DFT results

compound, symmetry, theory, remark, excess enthalpy over a mechanical mixture of C2/m CdAsS₂Br and C2/m CdSbS₂Br [meV/atom]
Cd₂SbAsS₄Br₂, No. 8, MACE-MPA-0 (machine-learned potential), doubtful: the cell and its end members may not have kept one structure, 1.459